{"formula": "adsorbate-free Rh (111) facet", "case": "surface Rh atom (bonded to 9 Rh, and to S of the adsorbate; level with the adsorbate-free surface's top heavy atom) beside reacted SF6 (split into F3S (on Rh) and 3 × F (on Rh)), at a coverage of 1.01/nm²", "xc": "PBEsol ΔSCF on r²SCAN+rVV10 geometries", "remark": "its lab check passed, but had no case like this; other products may be lower", "Fermi-referenced Rh 3d5/2 XPS binding energy calibrated to a single measured peak [eV]": 306.72, "binding energy offset of the rhodium 3d5/2 photoemission peak from the substrate's own peak [eV]": -0.50}